Calculated properties

Compound & Space group & Theory & Remark & Result \\
\hline
EuLiO$_2$ & #62 & DFT (r2SCAN) & - & averaged Li self-IFC 75 N/m; averaged Eu self-IFC 209 N/m; averaged O self-IFC 118 N/m \\
CaMg$_2$Se$_3$ & #71 & DFT (r2SCAN) & without LO-TO splitting & maximum zone-center phonon frequency (no LO-TO splitting) 245 cm-1 \\